Computed values

| compound | case | functional | remark | result |
|---|---|---|---|---|
| decomposition of adsorbed Mo(N(CH$_{3}$)$_{2}$)4 to adsorbed Mo(CH$_{3}$NCH$_{2}$)(N(CH$_{3}$)$_{2}$)3 and adsorbed H on molybdenum (110) precovered with 11.4 silicon atoms per square nanometer | lateral cell area: 1.75 nm² | RPBE//rev-vdW-DF2 | includes a transfer of charge that depends on the cell, and is probably overstated | activation barrier relative to the adsorbed reactant 1.34 eV |
| amorphous SiO$_{2}$ surface bearing 4.1 OH groups per nm² | reaction O-H* + Hf(MeCp)2Me(OMe) → O-Hf(MeCp)2Me* + MeOH (Hf(MeCp)2Me(OMe) = methoxo(methyl)bis(methylcyclopentadienyl)hafnium) at a full inhibitor layer of butylphosphonic acid (bound by BuPO3H2 + OH* → PC4H10O3* + H2O; 3.4 per nm²), slab cell with a surface area of 1.45 nm² | r²SCAN+rVV10 | not checked against measurements; a higher saddle may lie on the way; a spectator ligand has slipped on or left its metal; an unconfirmed saddle; one patch of a glass that a learned potential made; the slab has a lower form | transition-state level, with the zero of energy at the separated reactants 2.36 eV; barrier height measured from the adsorbed state 3.37 eV; ΔE$_{TS}$ = E$_{TS}$(with inhibitor) − E$_{TS}$(without inhibitor), best site on each surface 3.17 eV |